PBEsol run on As3B7Sb4 (space group R3, rhombohedral), -3.6% biaxial strain parallel to (0001) finished: calculated smallest direct gap = 1.571 eV
r2SCAN+D3(BJ) run on BrLuO (space group Pmmn, orthorhombic) finished: calculated band gap = 5.07 eV
optPBE-vdW run on NbSn2Se2Te4 (space group P3m1) finished: formation energy = -0.19 eV/atom
optB88-vdW run on Cr2Ti (space group Fd-3m, cubic), at 4 gigapascals finished: density of states within about 0.2 eV of the Fermi level = 0.571 states/eV per atom
r2SCAN run on Ge2SeSnTe2 (space group Cm, monoclinic), uniaxial [010] strain of -1.5% (remark: doubtful) finished: longest distance from Ge to its first shell of neighbours = 3.562 Å
LDA run on Al5FeTi4 (space group P4/mmm, tetragonal) finished: reflectance at 589 nm = 53.68 %, refractive index at 589 nm = 3.300, extinction coefficient at 589 nm = 3.163, refractive index at 193 nm = 1.688, extinction coefficient at 193 nm = 2.688
r2SCAN run on BaFeLaMg2 (space group P4/mmm, tetragonal), Pmmm ordering finished: volume = 28.3 Å³/atom
r2SCAN run on ordered Ba0.5Sr0.5TaO3 (space group P4/mmm, tetragonal) finished: volume = 13.4 Å³/atom
SevenNet-l3i5 (machine-learned potential) run on Pb2SnTe4Zn (space group P2/m, monoclinic) finished: shear modulus (Hill average) = 13.57 GPa, Young's modulus (Hill average) = 36.52 GPa, Poisson's ratio (Hill average) = 0.345, longitudinal speed of sound in a polycrystal = 2.816 km/s, transverse speed of sound in a polycrystal = 1.370 km/s, elastic Debye temperature = 144.6 K
rev-vdW-DF2 run on Ge3Sc2Se3Te3 (space group R3m, rhombohedral), at 2 gigapascals finished: density of states within about 0.4 eV of the Fermi level = 0.254 states/eV per atom
PBEsol run on Au2CuSn4 (space group R-3m, rhombohedral) finished: formation energy = -0.14 eV/atom
r2SCAN run on Ni3Cd (space group I4/mmm), on the lattice of Ni3Ga finished: mean distance to the nearest neighbour = 2.469 Å, mean distance from the Cd site to its 12 nearest neighbours = 2.505 Å